Ba2BiNbO6 in P4/mmm, on the lattice of Sr2BiNbO6 by DFT (PBE) → average nearest-neighbor distance 2.246 Å, ⟨d<sub>NN</sub>⟩ (Ba site, 12-fold coordination) 3.023 Å
Fe<sub>3</sub>Co<sub>2</sub>Ni in No. 123, ε<sub>biax</sub> = +1% in the (100) plane, all other strains zero by DFT (PBE) → average nearest-neighbor distance 2.480 Å, minimum first-shell coordination distance d<sub>min</sub> of Ni 2.488 Å, maximum first-shell bond length around nickel 2.912 Å
YSc<sub>2</sub>Ga<sub>2</sub>N<sub>5</sub> in No. 44, using the YSc<sub>2</sub>In<sub>2</sub>N<sub>5</sub> cell parameters by DFT-LDA → average nearest-neighbor distance 2.146 Å, ⟨d<sub>NN</sub>⟩ (Ga site, 6-fold coordination) 2.304 Å
Mg<sub>3</sub>Hg<sub>3</sub>Se<sub>5</sub>S in No. 8, ε<sub>biax</sub> = +1.5% in the (001) plane, all other strains zero by DFT (PBE) → average nearest-neighbor distance 2.602 Å, minimum first-shell coordination distance d<sub>min</sub> of Mg 2.493 Å, maximum first-shell bond length around magnesium 2.655 Å
Si5Ge2Sn3 in R3m, -4.5% biaxial strain in the (0001) plane, other dimensions held by DFT (PBEsol) → average nearest-neighbor distance 2.399 Å, minimum first-shell coordination distance d<sub>min</sub> of Si 2.312 Å, maximum first-shell bond length around silicon 2.487 Å
LiAl3 in P63/mmc, on the lattice of LiZn3 by r2SCAN meta-GGA → average nearest-neighbor distance 2.659 Å, ⟨d<sub>NN</sub>⟩ (Al site, 12-fold coordination) 2.693 Å
Pb<sub>2</sub>HfTiO<sub>6</sub> in No. 123, using the Pb<sub>2</sub>HfZrO<sub>6</sub> cell parameters by DFT-LDA → average nearest-neighbor distance 2.173 Å, ⟨d<sub>NN</sub>⟩ (Ti site, 6-fold coordination) 2.016 Å
In5GaSe6, sheet, +0.75% biaxial strain in its plane by r2SCAN meta-GGA → average nearest-neighbor distance 2.608 Å, thickness between the outermost atoms 5.379 Å, minimum first-shell coordination distance d<sub>min</sub> of Se 2.472 Å, maximum first-shell bond length around selenium 2.679 Å
Ge<sub>2</sub>Sc<sub>2</sub>S<sub>5</sub>, nanosheet by r2SCAN meta-GGA → average nearest-neighbor distance 2.597 Å, thickness between the outermost atoms 12.11 Å, lattice constant a 3.775 Å, ⟨d<sub>NN</sub>⟩ (Sc site, 6-fold coordination) 2.626 Å
Ta<sub>2</sub>TiC<sub>3</sub> in No. 12, under uniaxial strain of -4.5% in the [100] direction, other dimensions fixed by DFT (PBEsol) → average nearest-neighbor distance 2.091 Å, minimum first-shell coordination distance d<sub>min</sub> of C 2.062 Å, maximum first-shell bond length around carbon 2.224 Å
CoNiSi<sub>4</sub> in No. 123, under uniaxial strain of +1.5% in the [001] direction, other dimensions fixed by DFT (PBE) → average nearest-neighbor distance 2.333 Å, minimum first-shell coordination distance d<sub>min</sub> of Ni 2.358 Å, maximum first-shell bond length around nickel 2.358 Å
MnNiAg<sub>2</sub> in No. 123, using the MnNiZn<sub>2</sub> cell parameters by DFT-LDA → average nearest-neighbor distance 2.476 Å, ⟨d<sub>NN</sub>⟩ (Ag site, 12-fold coordination) 2.542 Å
AlB2N2P in Cm, -1.5% uniaxial strain along [001], other dimensions held by PBE+D3(BJ) → average nearest-neighbor distance 1.586 Å, minimum first-shell coordination distance d<sub>min</sub> of Al 1.786 Å
TiW<sub>3</sub>Co<sub>8</sub> in No. 115, using the TiNb<sub>3</sub>Co<sub>8</sub> cell parameters by DFT (PBEsol) → average nearest-neighbor distance 2.454 Å, ⟨d<sub>NN</sub>⟩ (W site, 16-fold coordination) 2.769 Å
PtNi3Ge2Si2 in Pm, +1.5% biaxial strain in the (100) plane, other dimensions held by DFT (PBE) → average nearest-neighbor distance 2.380 Å, minimum first-shell coordination distance d<sub>min</sub> of Pt 2.488 Å, maximum first-shell bond length around platinum 2.919 Å
alpha-lithium iodate, ε<sub>biax</sub> = +2% in the (0001) plane, all other strains zero by DFT (PBE) → average nearest-neighbor distance 1.888 Å, minimum first-shell coordination distance d<sub>min</sub> of I 1.835 Å, maximum first-shell bond length around iodine 1.835 Å
Ni<sub>4</sub>SiGe in No. 187, using the Ir<sub>4</sub>SiGe cell parameters by DFT (PBEsol) → average nearest-neighbor distance 2.488 Å, mean first-shell distance ⟨R⟩ for the Ni site 2.710 Å
Ge3Hf3N8 in P-6, -3% biaxial strain in the (0001) plane, other dimensions held by r2SCAN meta-GGA → average nearest-neighbor distance 1.877 Å, minimum first-shell coordination distance d<sub>min</sub> of Ge 1.812 Å, maximum first-shell bond length around germanium 1.894 Å
Nb<sub>3</sub>CN<sub>2</sub> in No. 164, ε<sub>biax</sub> = +2.4% in the (0001) plane, all other strains zero by DFT (PBEsol) → average nearest-neighbor distance 2.223 Å, minimum first-shell coordination distance d<sub>min</sub> of C 2.220 Å, maximum first-shell bond length around carbon 2.220 Å
SnGeSi2O8 in Pmmm, +2.4% uniaxial strain along [010], other dimensions held by DFT (PBEsol) → average nearest-neighbor distance 1.853 Å, minimum first-shell coordination distance d<sub>min</sub> of O 1.809 Å, maximum first-shell bond length around oxygen 2.238 Å
B2 LuAu in Pm-3m, on the lattice of YAu by DFT (PBEsol) → average nearest-neighbor distance 3.074 Å, ⟨d<sub>NN</sub>⟩ (Lu site, 8-fold coordination) 3.074 Å
Au<sub>2</sub>As<sub>2</sub>S<sub>3</sub>TeSe<sub>2</sub> in No. 8, using the Ag<sub>2</sub>As<sub>2</sub>S<sub>3</sub>TeSe<sub>2</sub> cell parameters by DFT (PBE) → average nearest-neighbor distance 2.409 Å, ⟨d<sub>NN</sub>⟩ (Au site, 5-fold coordination) 2.791 Å
Ag3In in P-3m1, +2.4% biaxial strain in the (0001) plane, other dimensions held by r2SCAN meta-GGA → average nearest-neighbor distance 2.939 Å, minimum first-shell coordination distance d<sub>min</sub> of In 3.053 Å, maximum first-shell bond length around indium 3.100 Å
MgZnBi<sub>4</sub>O<sub>12</sub> in No. 6, ε<sub>biax</sub> = +1.6% in the (001) plane, all other strains zero by DFT (PBEsol) → average nearest-neighbor distance 2.097 Å, minimum first-shell coordination distance d<sub>min</sub> of Bi 2.082 Å, maximum first-shell bond length around bismuth 2.200 Å